intermetallic MgPd2Cu (Fm-3m), element: Cu by r²SCAN, harmonic => one-dimensional root-mean-square displacement of copper at 298 K from r2SCAN 0.087 Å